Simulation summary

DFT (PBEsol) run on rock-salt YSe (Fm-3m), +2.4% equibiaxial strain in (001), other strain components zero finished: DOS within ~0.2 eV of EF = 0.517 states/eV per atom, ⟨vF⟩ = 8.025 10⁵ m/s, ΔE vs. the undeformed cell = 17.51 meV/atom, ⟨σ∥⟩ (tension positive) = 4.833 GPa